Crystal	Case	Method	Result
free pair of neutral lithium and niobium atoms	lowest electronic state found, spin-unrestricted	scalar-relativistic r2SCAN	expectation value of S² at a separation of 1.4 Å 2.01; expectation value of S² at a separation of 1.5 Å 12; expectation value of S² at a separation of 1.6 Å 12; expectation value of S² at a separation of 1.8 Å 12; expectation value of S² at a separation of 2 Å 12; expectation value of S² at a separation of 2.2 Å 12
free pair of neutral chromium and molybdenum atoms	lowest electronic state found, spin-unrestricted	scalar-relativistic r2SCAN	expectation value of S² at a separation of 0.25 Å 0.00; expectation value of S² at a separation of 0.3 Å 2.03; expectation value of S² at a separation of 0.35 Å 2.01; expectation value of S² at a separation of 0.4 Å 2.00; expectation value of S² at a separation of 0.45 Å 2.05; expectation value of S² at a separation of 0.5 Å 1.01
free pair of neutral manganese and xenon atoms	lowest electronic state found, spin-unrestricted	scalar-relativistic r2SCAN	expectation value of S² at a separation of 0.7 Å 0.75; expectation value of S² at a separation of 0.8 Å 0.76; expectation value of S² at a separation of 0.9 Å 0.76; expectation value of S² at a separation of 1 Å 0.75; expectation value of S² at a separation of 1.1 Å 0.78; expectation value of S² at a separation of 1.2 Å 3.76
free pair of neutral tellurium and iodine atoms	lowest electronic state found, spin-unrestricted	scalar-relativistic r2SCAN	expectation value of S² at a separation of 0.8 Å 3.76; expectation value of S² at a separation of 0.9 Å 1.76; expectation value of S² at a separation of 1 Å 0.76; expectation value of S² at a separation of 1.1 Å 0.76; expectation value of S² at a separation of 1.2 Å 0.76; expectation value of S² at a separation of 1.3 Å 0.76
an isolated pair of neutral Rb and Ta atoms	lowest electronic state found, spin-unrestricted	scalar-relativistic r2SCAN	expectation value of S² at a separation of 0.8 Å 2.01; expectation value of S² at a separation of 0.9 Å 2.01; expectation value of S² at a separation of 1 Å 2.01; expectation value of S² at a separation of 1.1 Å 0.00; expectation value of S² at a separation of 1.2 Å 0.00; expectation value of S² at a separation of 1.3 Å 6.02
free pair of neutral phosphorus and technetium atoms	lowest electronic state found, spin-unrestricted	scalar-relativistic r2SCAN	expectation value of S² at a separation of 0.5 Å 0.00; expectation value of S² at a separation of 0.6 Å 2.01; expectation value of S² at a separation of 0.7 Å 2.01; expectation value of S² at a separation of 0.8 Å 2.01; expectation value of S² at a separation of 0.9 Å 2.01; expectation value of S² at a separation of 1 Å 0.00
free pair of neutral arsenic and rhodium atoms	lowest electronic state found, spin-unrestricted	scalar-relativistic r2SCAN	expectation value of S² at a separation of 1.3 Å 0.00; expectation value of S² at a separation of 1.4 Å 0.00; expectation value of S² at a separation of 1.5 Å 0.00; expectation value of S² at a separation of 1.6 Å 0.00; expectation value of S² at a separation of 1.8 Å 0.00; expectation value of S² at a separation of 2 Å 0.00
free pair of neutral niobium and thallium atoms	lowest electronic state found, spin-unrestricted	scalar-relativistic r2SCAN	expectation value of S² at a separation of 1.4 Å 6.04; expectation value of S² at a separation of 1.5 Å 6.06; expectation value of S² at a separation of 1.6 Å 6.07; expectation value of S² at a separation of 1.8 Å 6.10; expectation value of S² at a separation of 2 Å 12.01; expectation value of S² at a separation of 2.2 Å 12.01